First-principles data

When the band of the bend of CH bonded to two C and Ru (mixed with the wag of CH2 bonded to two C; the 3rd highest in wavenumber of 7 such; one mode per cell) at the reacting site after the step Ru(chd)(CO)3 → Ru(chd)(CO)2* + CO (chd = 1,3-cyclohexadiene) on hydroxylated α-Al<sub>2</sub>O<sub>3</sub>(0001) slab bearing 15.3 bridging OH per square nanometer of surface (1.4 nm² cell) is calculated with GGA-PBEsol (remark: not checked against measurements; the product may have lower forms), the IR intensity per cell from the dynamic dipole normal to the surface is 0.9 km/mol. When the band of the Si-O stretch of OH bonded to Si (mixed with the motion of the slab's own bonds; bend of OH bonded to Si; 2 modes per cell) at the reacting site before the step O-SiMe3* + GaMe3 → O-GaMe2* + SiMe4 (earlier: SiMe3(NMe2) binds at O-H and loses NMe2 as HNMe2) on SiO<sub>2</sub>(101) (α-cristobalite, 4.9 single silanols/nm²) (1.6 nm² cell) is calculated with r2SCAN+rVV10 (remark: not checked against measurements), the IR intensity per cell from the dynamic dipole normal to the surface is 7.7 km/mol. We ran GGA-PBEsol on the band of the antisymmetric stretch of H bonded to Mo and Si (mixed with the symmetric stretch of H bonded to Mo and Si; 2 modes per cell) at the reacting site after the step SiH2Cl2 → SiH2Cl* + Cl* on clean Mo(110) (1.1 nm² cell) (remark: not checked against measurements; the product may have lower forms) and found that its IR intensity per cell from the dynamic dipole normal to the surface is 5.7 km/mol. When the band of the free N-H stretch of hydrogen-bonded NH2 bonded to Hf and Si (one mode per cell) at the reacting site after the step N-H* + HfCl4 → N-HfCl3* + HCl on β-Si<sub>3</sub>N<sub>4</sub>(10-10) surface terminated with 4.5 NH<sub>2</sub> and 4.5 NH per nm² (1.3 nm² cell) is calculated with rev-vdW-DF2 (remark: not checked against measurements; the product may have lower forms), the IR intensity per cell from the dynamic dipole normal to the surface is 0.4 km/mol.